Calculated properties

Formula  Space group  Theory  Formation energy [eV/atom]
BaMgCuSn2  I-4m2  r²SCAN  -0.43
LiPb2MnO6  R3, rhombohedral  r²SCAN  -1.49
CaPdSi2  Immm, orthorhombic  r²SCAN  -0.62
Cs5PdO2Se  P4/mmm, tetragonal  r²SCAN+rVV10  -1.14